DFT results

SCAN+rVV10 run on In8P5Sb3 (space group Pm) finished: computed energy separation between the highest filled and lowest empty states = 0.000 eV
HSE run on CsPbI2Br (space group Cmc21) (remark: doubtful: it includes the strain energy of another functional's geometry) finished: enthalpy of mixing ΔH_mix from the Cmcm end members CsPbI₃ and CsPbBr₃ = 12.74 meV atom⁻¹
GGA-PBEsol run on SrCaIn2Al2TeSe7 (space group P1) finished: electron band mass = 0.23 m_e
r²SCAN run on La₅NO₂Se₂S₂ (space group C2/m) finished: formation energy from the elements = -2.80 eV atom⁻¹